First-principles data

Task: estimate the r²SCAN+SOC result for Hf3P(100) surface in I-4 (10.6 Å slab) (remark: doubtful: it includes the strain energy of another functional's geometry).
Answer: γ_surf 2.12 J/m2

Q: What does MACE-MPA-0 (machine-learned potential) give for Zr4CuAs(101) surface in P4/mcc (4.1 Å slab)?
A: The γ_surf is 1.48 J/m2.

Q: What does SevenNet-0 (machine-learned potential) give for ZrV2Ru3(110) surface in P4/mmm (8.4 Å slab)?
A: The γ_surf is 1.57 J/m2.

Task: estimate the HSE06 result for Pt5PdCu6(001) surface in P2/m (19.5 Å slab) (remark: doubtful: it includes the strain energy of another functional's geometry).
Answer: γ_surf 1.44 J/m2

Task: estimate the SevenNet-0 (machine-learned potential) result for Cu3In2(0001) surface in P-3m1 (21.5 Å slab).
Answer: γ_surf 0.46 J/m2

Q: What does HSE06 give for the (110) surface of Fe4Rh5Zn in P4/mmm (8.4 Å film) (remark: doubtful: it includes the strain energy of another functional's geometry)?
A: The γ_surf is 2.13 J/m2.

Q: What does PBEsol give for the (0001) surface of Ta3S4 in P63/m (5.0 Å film)?
A: The γ_surf is 1.23 J/m2.

Q: What does rev-vdW-DF2 give for the (111) surface of L12 TiAl3 in Pm-3m (11.4 Å film) (remark: doubtful: it includes the strain energy of another functional's geometry)?
A: The γ_surf is 1.12 J/m2.

Q: What does PBEsol give for the (001) surface of La4Zn2O in I4/mmm (7.3 Å film)?
A: The γ_surf is 0.68 J/m2.

Task: estimate the PBEsol result for Ag8In3(100) surface in C2/m (9.0 Å slab).
Answer: γ_surf 1.09 J/m2

Task: estimate the PET-MAD-S 1.6 (machine-learned potential) result for Cs2TlSb(100) surface in Imm2 (13.8 Å slab).
Answer: γ_surf 0.31 J/m2

Q: What does r²SCAN+rVV10 give for Al8Si(101) surface in I4/mmm (7.2 Å slab)?
A: The γ_surf is 1.22 J/m2.

Task: estimate the HSE06 result for Sc3GaO(10-10) surface in P6_3/mmc (5.3 Å slab) (remark: doubtful: it includes the strain energy of another functional's geometry).
Answer: γ_surf 1.25 J/m2

Task: estimate the r2SCAN result for Ga3NAsSb(010) surface in Imm2 (7.8 Å slab).
Answer: γ_surf 0.36 J/m2

Q: What does r2SCAN give for FeCo4Ni8(100) surface in C2/m (11.6 Å slab)?
A: The γ_surf is 2.71 J/m2.

Task: estimate the r2SCAN result for ZrMoO4(110) surface in I4_1/amd (3.5 Å slab).
Answer: γ_surf 1.15 J/m2